Computed values

formula & system & functional & remark & result \\
\hline
clean (111)-oriented copper surface & one impact of a neutral 25 eV H atom, θ$_i$ = 0° from the normal, aim point 0.1 Å off the topmost Cu, impact parameter b = 0.10 Å (top Cu) and 1.36 Å (Cu, 2.1 Å deep), T$_{slab}$ = 0 K & r2SCAN molecular dynamics & not checked against measurements; the pseudopotentials make the closest collision's repulsion too high; one trajectory, not a mean; leaves out the loss to the electrons, which may be larger & kinetic energy of the reflected H 23.61 eV; share of its energy that the reflected H keeps 94.4 %; exit angle of the reflected H (from the normal) 23 degrees; scattering angle of the reflected H (from its incident direction) 157 degrees \\
clean (110)-oriented molybdenum surface & one impact of a neutral 5 eV H atom, θ$_i$ = 0° from the normal, aim point 0.1 Å off the topmost Mo, impact parameter b = 0.10 Å (top Mo) and 1.47 Å (Mo, 2.1 Å deep), T$_{slab}$ = 0 K & r2SCAN molecular dynamics & not checked against measurements; the error in the total energy is over a tenth of the energy lost; one trajectory, not a mean; leaves out the loss to the electrons, which may be larger & kinetic energy of the reflected H 4.77 eV; share of its energy that the reflected H keeps 95.5 % \\